DFT results

CdI2-type hafnium(IV) sulfide / hybrid DFT (HSE06) / computed smallest direct band-gap energy E_g,dir: 2.78 eV